DFT results

## HfO2 [Pca21, #29], tantalum replacing hafnium (TaHf), charge -1, spin 1, about C1 symmetry, nucleus: Ta with 7 O at 2.12 to 2.31 Å, part of the defect and with the most spin
DFT-HSE06 results
remark: the electron may be partly the host's own
net unpaired spin inside the atomic Voronoi polyhedron: 1.336 electrons
s-projected spin magnetization within the atom's PAW sphere: 0.130 electrons
spin-up minus spin-down p occupation in the atom's PAW sphere: 0.002 electrons
atomic d spin population ρd (PAW sphere): 1.287 electrons
f-electron spin density integrated over the atomic PAW sphere: 0.002 electrons

## 4H-SiC [P63mc], F on C's site next to Ga on Si's site, 4H polytype, charge +1, spin 1/2, on the hexagonal site of Si and the quasi-cubic site of C, about C1 symmetry, nucleus: Si with 4 C at 1.88 to 1.89 Å, 2.91 Å from the atom with the most spin
DD-PBE0 on HSE06 geometries results
remark: this charge is never the stable one
net unpaired spin inside the atomic Voronoi polyhedron: 0.021 electrons